Computed values

## Ba3S5Si (space group I4/mcm)
mBEEF results
enthalpy of formation: -1.98 eV per atom

## Hf5Te (space group C2/m)
PBEsol results
density of states within about 0.2 eV of the Fermi energy: 0.965 states/eV per atom

## AgCd2AlSe4 (space group I-42m)
OFR2 results
cell volume per atom: 26.1 Å³ per atom

## barium pernitride (space group C2/c)
GAM results
density of states within about 0.2 eV of the Fermi energy: 0.539 states/eV per atom

## PbMgSSe (space group C2/m)
r2SCAN results
density: 6.065 g/cm3
average nearest-neighbor distance ⟨dNN⟩: 2.759 Å
lattice constant a: 13.73 Å
lattice parameter b: 4.008 Å
c-axis lattice parameter: 6.905 Å
angle between the a and c axes of the conventional cell: 99.28 deg

## Cu4Si (space group I4/m)
PBEsol results
remark: without LO-TO splitting
highest Γ-point phonon frequency: 276 cm^-1

## Br2GeY2 (space group R-3m)
rVV10 results
VRH shear modulus G: 17.61 GPa
isotropic Young's modulus in the Voigt–Reuss–Hill (VRH) scheme: 44.37 GPa
elastic stiffness constant C11: 76.71 GPa
elastic stiffness constant C12: 21.44 GPa
elastic stiffness constant C13: 14.99 GPa

## BaMgAu2Ga2 (space group P-3m1)
r2SCAN results
density: 8.402 g/cm3
average nearest-neighbor distance ⟨dNN⟩: 2.814 Å
lattice constant a: 4.497 Å
c-axis lattice parameter: 7.841 Å
avg. NN distance at the Ga site (7 neighbors): 2.802 Å